First-principles data

## Mg₄Ga₂BiSbN₈ (Pm)
optB88-vdW results
remark: doubtful: it includes the strain energy of another functional's geometry
ΔH_mix relative to Mg₂GaSbN₄ (Pmc21) and Mg₂GaBiN₄ (Pmc21): 1.801 meV per atom